DFT results

Formula  Symmetry  Case  Theory  Remark  Result  lab value
non-crystalline Ga-Zn oxide of metal composition Ga:Zn = 1:5  -  O atom (neighbours Ga at 1.83 Å (which has 4 O), Zn at 1.93 Å (4 O), Zn at 2.03 Å (4 O), Zn at 2.06 Å (3 O); 2.45 Å from the defect) at an O vacancy holding one H (charge +1; as H on metal; the missing O was bonded to 1 Ga and 2 Zn; nearest metals Zn at 1.7 Å, Zn at 1.9 Å, Ga at 2.4 Å, Zn at 2.8 Å and Zn at 2.8 Å)  HSE06 ΔSCF on r²SCAN geometries  not checked against measurements; a learned potential made the glass; without the cell's charged background, about 0.2 eV higher per unit of positive charge  XPS chemical shift ΔEb of the O 1s level relative to its mean in the defect-free film 0.96 eV  -
underdense amorphous InGaZnO4 of density 4.75 g/cm³  -  O atom (bonded to 1 In, 1 Ga and 1 Zn; 2.74 Å from the defect) at an O vacancy holding two H (charge 0; as two H on metals; the missing O was bonded to 2 In, 1 Ga and 1 Zn; nearest metals In at 2.0 Å, Ga at 2.3 Å, Zn at 2.6 Å, In at 2.6 Å and Zn at 3.5 Å)  r2SCAN  such values missed their lab check; a learned potential made the glass; includes a lasting rearrangement of the glass  ¹⁷O QCC (C_Q) 5.32 MHz; ηQ 0.02  -
MgO  Fm-3m  Ga on Mg's site next to interstitial H, charge +1, spin 1/2, about C4v symmetry, nucleus: Mg with 6 O at 2.08 to 2.12 Å, 4.46 Å from the atom with the most spin, mean of 4 alike  HSE06  this charge is never the stable one  ²⁵Mg quadrupolar coupling constant CQ -1.07 MHz; quadrupolar asymmetry parameter ηQ 0.70; Voronoi spin population of the atom 0.006 electrons; PAW-sphere s spin population of the atom 0.001 electrons; p contribution to the site's PAW-sphere spin magnetisation 0.001 electrons; d contribution to the site's PAW-sphere spin magnetisation 0.001 electrons  -
Pca2_1 ZrO2 (111) slab in vacuum (6 cation layers)  -  polarization along c, 1×2 surface cell, positive and negative polar surfaces bearing 2 OH⁻ and 2 H⁺ respectively, Al-doped (2 on Zr sites, with 1 O vacancy, per 92 Å² cell), dopants in the surface cation layer on the negative side  LDA on r²SCAN+rVV10 geometries  not checked against measurements; includes a lasting rearrangement of the host; sensitive to the arrangement of H  vacuum-level offset of the doped film minus that of the undoped film (positively polarized surface relative to negatively polarized surface) -0.13 eV  -
Al3Sc (scandium trialuminide)  Pm-3m, no. 221  nearest-neighbor O_i–Va_Al pair, in a hole beside the vacant site  RPBE  not checked against measurements  formation energy relative to the most stable O site in the extreme Al-rich limit, where a native defect has zero formation energy 1.36 eV; formation energy relative to the most stable O site in the extreme Sc-rich limit, where a native defect has zero formation energy 0.39 eV; E_f − E_f,min for O sites at mid-range chemical potentials 0.76 eV  -
a bilayer of ZrSSe (S-Zr-Se from the bottom) on SnS2 sliding from AbC AbC to AbC BcA stacking  -  sites lettered from the bottom, anions in capitals, strained to a common lattice  r²SCAN+rVV10  not checked against measurements  layer–layer binding energy Eb in the AbC AbC stacking 16.40 meV/Å²; sliding energy barrier from AbC AbC stacking 22.00 meV per unit cell; sliding barrier per area out of AbC AbC stacking 1.864 meV/Å²; energy barrier for sliding out of AbC BcA stacking 7.75 meV per unit cell; interlayer shear strength τs out of AbC AbC stacking 387 MPa  -
non-crystalline In-Zn oxide of metal composition In:Zn = 1:2  -  In atom (bonded to 5 O at 2.09 to 2.26 Å), defect-free quenched configuration #7  r2SCAN  such values missed their lab check, which had only other elements; a learned potential made the glass  indium-115 quadrupolar coupling C_Q -94 MHz; ηQ 0.29  -
t-phase HfO2 (P42/nmc) with 3.12% Be (cation-site basis) and 1.56% compensating O vacancies (O-site basis)  -  film constrained in plane to the (001) net of the polar phase, biaxially strained by -2%, own lowest-energy orientation, alloy modeled by one Hf31BeO63 SQS  PBEsol  the same calculation in r2SCAN+rVV10 missed its lab check; the tetragonal cell is distorted, and is tetragonal only on average  total energy difference with respect to the Pca2_1 ferroelectric film 15.6 meV per formula unit  -
SiO2(0001) (α-quartz, 9.7 geminal SiOH/nm²)  -  etch step (*O)2SiF(OH) + HF(g) + HF(g) → (*O)2SiF2 + HF(g) + H2O(g) (HF replacing OH, with a second HF as the proton's relay), cell area 1.44 nm²  r²SCAN+rVV10  -  highest occupied level of the slab relative to the vacuum level before reaction -8.19 eV; energy of the lowest unoccupied state of the initial slab, referenced to vacuum -1.93 eV; top of the slab's occupied states relative to vacuum at the end of the step, with any evolved gas removed -8.17 eV; slab LUMO energy vs. vacuum after reaction, with any gas-phase product removed -1.95 eV  -
O vacancy near the monoclinic-HfO2(001)/amorphous-SiO2 interface  -  d = 0.7 Å from interface 1 into m-HfO2  TASK  one site in one model; a metastable level in HSE06; the defect moves or rebonds away from this site; the same calculation in HSE06 missed its lab check  trap level Et(+2/+1) above EV of monoclinic HfO2 4.57 eV  -
MgO (rock salt) with 4 of Mg substituted by Sc plus 2 Mg-site vacancies in 16 formula units  -  most favorable arrangement found, cell and ions relaxed, space group C2/m, referred to pseudo-cubic axes a ≤ b ≤ c  LDA  the same calculation in PBEsol on the r2SCAN+rVV10 structure missed its lab check  electronic dielectric constant along a 3.64; electronic dielectric constant ε∞ along b 3.64; high-frequency dielectric constant along c 3.66  -
the gas-phase dissociative electron attachment e⁻ + AsCl2(OiPr) → AsCl(OiPr) + Cl⁻  -  -  PBE0-D3(BJ)//ωB97X-D3(BJ)  not checked against measurements  0 K thermochemical limit for the reaction -0.13 eV  -
Ge(100)-(2×1) with the dangling bond of every dimer atom saturated by one H  -  surface Ge atom (bonded to H and 2 Ge, and to O of the adsorbate; 0.1 Å above the adsorbate-free surface's top heavy atom; one of 2 alike) beside reacted O2 (inserted into a surface Ge-Ge bond), coverage = 0.78/nm2  r²SCAN ΔSCF on r²SCAN+rVV10 geometries  a 3p hole stands in for the 3d one; other products may be lower  Ge 3d5/2 binding energy (referenced to the vacuum level of the adsorbate-free surface, calibrated to one measured line) 34.33 eV; binding energy offset of the germanium 3d5/2 photoemission peak from the substrate's own peak 0.68 eV; ΔBE_initial(Ge 3d5/2) vs. substrate peak 0.22 eV; final-state relaxation term in BE(Ge 3d5/2) − BE(substrate Ge 3d5/2) 0.46 eV  -
a free-standing (-101) film of 8 cation layers cut from monoclinic (P21/c) HfO2  -  with 3 NH3 taken up on each face per 35 Å² cell  r²SCAN+rVV10  not checked against measurements  surface stress component parallel to the 5.18 Å lattice vector (positive = tensile) 1.51 N/m; in-plane surface stress normal to the 5.18 Å lattice vector (positive = tensile) 1.66 N/m; absolute off-diagonal component of the surface stress tensor, with one axis along the 5.18 Å cell edge 0.01 N/m  -
non-crystalline In-Zn oxide of metal composition In:Zn = 5:1  -  In atom (bonded to 6 O at 2.10 to 2.42 Å), defect-free quenched configuration #5  r2SCAN  such values missed their lab check, which had only other elements; a learned potential made the glass; the sign means little, as η is near 1  indium-115 quadrupolar coupling C_Q 175 MHz; ηQ 0.98  -
gas-phase insertion WH2Cp2 + SiHCl → WH(SiH2Cl)Cp2  -  -  ωB97X-D3(BJ)  -  product W-H distance for the bond that was broken 3.40 Å; BO_Mayer(W–H) of the broken bond in the product 0.00; length of the newly formed W–Si bond in the product 2.48 Å; W-Si Mayer BO (bond formed, product) 0.95; length of the newly formed Si–H bond in the product 1.49 Å; Si-H Mayer BO (bond formed, product) 0.95  -
perovskite BaTiO3 with 1 Bi for Ba and 1 K for Ba in 8 formula units  -  lowest arrangement found, stress-free, space group Cm, pseudocubic axes a ≤ b ≤ c  PBEsol on r²SCAN+rVV10 geometries  this method missed its lab check; functionals give different space groups  electronic dielectric constant along a 6.24; electronic dielectric constant ε∞ along b 6.24; high-frequency dielectric constant along c 5.49  -
ZnO (zinc monoxide)  -  point defect As_O, q = -1  HSE06 (partly with r²SCAN force constants) + T-matrix  not checked against measurements; the defect's scattering is probably a little low; a charged defect's resonance can depend on the cell's size  f_res,min from the phonon scattering phase shifts, sharp or broad resonance 2.1 THz  -
GaAs (gallium monoarsenide)  -  nearest-neighbor As_Ga–Be_Ga pair, charge 0, spin 1/2, about Cs symmetry, nucleus: Be with 4 As at 2.27 to 2.29 Å, part of the defect, 6.31 Å from the atom with the most spin  HSE06  -  ⁹Be Fermi contact parameter 0.08 MHz; axial hyperfine constant (A∥ − a_iso)/2 of the ⁹Be nucleus -0.18 MHz; beryllium-9 nuclear quadrupole coupling constant (NQCC) 0.18 MHz; Voronoi spin population of the atom 0.011 electrons; p contribution to the site's PAW-sphere spin magnetisation 0.001 electrons  -
GaN(10-10) with 1 ML of OH on Ga and 1 ML of H on N (1 ML = one per top-layer atom of that element)  -  Si atom (in C3H9Si; bonded to 3 C, and to O of the surface) of reacted SiMe3Cl (split into C3H10OSi (with OH from the slab, with no bond to the surface) and Cl (on Ga)), coverage = 1.01/nm2  PBEsol ΔSCF on r²SCAN+rVV10 geometries  not checked against measurements; other products may be lower  Si 2p3/2 binding energy shift relative to Si bonded to 3 C and one Cl in gas-phase SiMe3Cl -1.66 eV  -
AlP (F-43m) with a substitutional selenium concentration of 1.5×10²¹ cm⁻³ (6.25% of the phosphorus sublattice)  -  periodically doped with neutral impurities, r2SCAN cell parameters from before doping, excluding SOC  HSE06 on r²SCAN geometries  not checked against measurements  EF − EC (undoped host with the same number of electrons in jellium) 0.548 eV  -
Si2N2O on a Si(001) substrate  -  Si dangling bond (backed by three Si, a centre of the Pb family) with N in place of the Si near the interface, distance from interface 1 into the Si: 0.9 Å  HSE06  one site in one model; the defect moves or rebonds away from this site  net spin moment of the cell at charge +2 0.00 Bohr magnetons; closest-neighbor bond length of the N atom, to Si, charge state +2 1.604 Å; IAO atomic charge of N for the defect in charge state +2 -1.05 e  -
La,Si-codoped t-HfO2 (P42/nmc) with 12.5% La and 6.25% Si on the cation sublattice and 3.12% of O sites vacant for charge compensation  -  fully relaxed, single Hf26La4Si2O62 SQS  r²SCAN+rVV10  this method missed its lab check; the tetragonal cell is distorted, and is tetragonal only on average  energy above the polar orthorhombic phase (Pca2_1) -46.6 meV per formula unit  -
amorphous In2O3  -  mean spectrum of 8 random O atoms, defect-free, melt-quenched sample 6, broadened by 1 eV, energy scale aligned to the experimental peak of ZnO  LAK with a full core hole on r²SCAN geometries  such values missed their lab check; a learned potential made the glass  rising-edge energy at 0.25 Mb in the O K-edge absorption spectrum 531.71 eV; spectral centroid Ec of the oxygen K-edge absorption in the range 528 to 548 eV 538.32 eV; photon energy of the 1st of 2 absorption maxima at the oxygen K edge 533.5 eV; O K-edge NEXAFS peak energy (2nd peak out of 2) 539.2 eV  -
wurtzite-phase AlN(0001) layer between two platinum (111) contacts held at the same potential  -  8 cation planes thick, fcc Pt strained to fit the film, abrupt single-domain model, with 1/3 N removed for each outermost cation at its top interface, polarized away from the top interface  RPBE on r²SCAN+rVV10 geometries  not checked against measurements; an electrode reconstructed; an electrode reconstructed in the reference capacitor; includes any change in the interface's reconstruction  energy change from the stoichiometric interface (relative to N2 at 0 K, uncorrected) 0.86 eV per N removed  -
Ni (nickel)  Fm-3m, no. 225  (112) face, unreconstructed (111) vicinal  LDA on rescaled PBEsol geometries  not checked against measurements  surface energy per unit area 2.88 J m⁻²  Ni (Fm-3m): mean surface energy = 1.73 J/m²
Sr/Ta co-substituted Pca2₁ HfO2 (Sr on 6.25% of cation sites, Ta on 12.5% of cation sites)  -  fully relaxed, one Hf26Ta4Sr2O64 SQS, lowest unconstrained polarization switching pathway found for 32 f.u.  r²SCAN+rVV10  not checked against measurements; the saddle is unconfirmed  ferroelectric switching barrier 35.1 meV per formula unit  -
a-GeS2  -  reaction S-S + H2O → S-OH + H-S of one molecule with one S-S bond, at one 2.05 Å bond picked for a low product, with the attacked S bonded to 2 S, and the leaving S to 1 S and 1 Ge at an angle of 98° to the bond  PBE0-D3(BJ) on r²SCAN+rVV10 geometries  a learned potential made the glass  calculated supercell bandgap at the Γ point prior to insertion of the molecule 3.29 eV; calculated Eg(Γ) of the cell in the reactant complex 3.19 eV; calculated Γ-point band gap of the cell at the transition state 2.72 eV; calculated Γ–Γ gap of the periodic cell in the product configuration 3.28 eV  -
hydroxylated m-ZrO2(-111) surface with terminal OH, bridging OH and H2O coverages of 2.3, 2.3 and 2.3 nm⁻²  -  surface O atom (bonded to H and Zr, and to Zn of the adsorbate; level with the adsorbate-free surface's top heavy atom) beside the adsorbed product of the step O-H* + ZnEt2 → O-ZnEt* + C2H6, coverage = 0.75/nm2  r²SCAN+rVV10  the product may have lower forms  d_O-H 0.96 Å; d_O-Zr 2.14 Å; d(O–Zn_ads) 1.97 Å  -
the gas-phase oxidative addition TaHCp2 + N2H4 → TaH(NH2)2Cp2  -  -  ωB97M-V//ωB97X-D3(BJ)  this method missed its lab check on activation energies; strong spin-orbit coupling is left out  H(TS) − H(separated reactants) at 298 K for triplet step 1 of 2 91.6 kJ/mol  -
reaction MoH2Cp2* + O* → MoH2(cyclo[CCHCHCHCH])(Cp)* + OH* on Mo(111)  -  -  r²SCAN+rVV10//rev-vdW-DF2  the same calculation in rev-vdW-DF2 missed its lab check; an adsorbate's ring lies on the surface, and has nearly left its metal; further bonds break past the saddle  activation energy Ea (reference: reactants adsorbed separately) 1.25 eV  -
C_i point defect near the interface of a-HfO2 on a-InGaZn4O7  -  interface 2, 0.4 Å into a-HfO2, charge +4: bonded to 3 O, charge +2: bonded to 2 O + 1 Zn  TASK  one site in one model; a metastable level in HSE06; not converged with the cell's size; the same calculation in HSE06 missed its lab check  E(+3/+2) − EV, with EV of amorphous InGaZn4O7 1.07 eV  -